Simulation summary

SrPbTe2 (P4/mmm); r2SCAN+rVV10 shifted to the HSE06 gap; n(0): 3.46; ε_inf: 12.0; real refractive index (589 nm): 5.69; static electronic birefringence: 0.106; birefringence at 589 nm: 0.268; direct absorption onset at α = 1 μm⁻¹: 1.68 eV
Mn3Si2Te6 (P-31c); r2SCAN+rVV10 shifted to the HSE06 gap; n(0): 3.14; ε_inf: 9.84; real refractive index (589 nm): 3.90; static electronic birefringence: 0.263; birefringence at 589 nm: 0.429; direct absorption onset at α = 1 μm⁻¹: 1.94 eV